Simulation summary

In2ScN3 (Cmc21, #36), +0.5% uniaxial strain along [001]
functional: DFT (r2SCAN)
strain-induced change in total energy: 0.121 meV atom⁻¹
uniaxial normal stress (compression negative): 0.627 GPa

InGaAl2O6 (R3), -2% biaxial strain in the (10-10) plane
functional: DFT (PBE)
strain-induced change in total energy: 9.317 meV atom⁻¹
half-trace of the in-plane stress tensor (compression negative): -7.214 GPa